{"formula": "Al₂Co₃Ru", "sg": "Cm", "xc": "DFT (PBEsol)", "magnetization M [μ_B/atom]": 0.22}
{"formula": "C14H24N2NiO15P4", "sg": "C2/c", "case": "at 2 GPa", "xc": "r²SCAN+rVV10", "magnetization M [μ_B/atom]": 0.03}
{"formula": "Fe₃MnTe₄", "sg": "P4̄2m", "xc": "AM05", "magnetization M [μ_B/atom]": 0.05}
{"formula": "Ge₂Ni₂U", "sg": "I4/mmm", "xc": "mBEEF", "magnetization M [μ_B/atom]": 0.00}
{"formula": "AsNi2GaO6", "sg": "R3", "xc": "vdW-DF-cx+U", "magnetization M [μ_B/atom]": 0.00}
{"formula": "Fe2Pd3Ni3", "sg": "Pmmm", "case": "-2% biaxial strain in the (001) plane", "xc": "hybrid DFT (HSE06)", "magnetization M [μ_B/atom]": 1.29}
{"formula": "FeNi₂PdPt₄", "sg": "Pm", "case": "lattice fixed to that of FeCo₄Ni₂Pd", "xc": "DFT (r2SCAN)", "magnetization M [μ_B/atom]": 0.72}
{"formula": "As₂CrNi₃", "sg": "Ibam", "xc": "DFT (PBEsol)", "magnetization M [μ_B/atom]": 0.05}
{"formula": "Y2NiO4", "sg": "I4/mmm", "case": "on the lattice of La2NiO4", "xc": "HISS", "magnetization M [μ_B/atom]": 0.00}
{"formula": "Bi₂Mn₆Ni", "sg": "P6̄2m", "case": "biaxially strained by -1% in the (101̄0) plane", "xc": "DFT (PBEsol)", "remark": "doubtful", "magnetization M [μ_B/atom]": 0.03}
{"formula": "AgCoCu", "sg": "I4mm", "case": "at p = 8 GPa", "xc": "N12", "magnetization M [μ_B/atom]": 0.48}
{"formula": "NiWO4", "sg": "P2/c", "case": "spins 90° spiral", "xc": "DFT (r2SCAN)", "magnetization M [μ_B/atom]": 0.00}